{"formula": "hydroxylated monoclinic HfO2 (-111) facet with 2.3 terminal OH and 2.3 μ-OH groups per nm²", "case": "surface Hf atom (bonded to 6 O, and to O of the adsorbate; 1.8 Å below the adsorbate-free surface's top heavy atom; one of 2 alike) beside reacted acetylacetone (enol) (split into C5H7O2 (on Hf) and H (on O)), at a coverage of 0.76/nm²", "xc": "HSE06 ΔSCF on r2SCAN+rVV10 geometries", "remark": "its lab check passed, but had no case like this; its calibration, in a metal, may not carry over; other products may be lower; less sure for a transition metal in a compound", "Hf 4f7/2 XPS peak position on a binding-energy scale zeroed at the adsorbate-free surface's vacuum level and calibrated with one measured line [eV]": 21.43}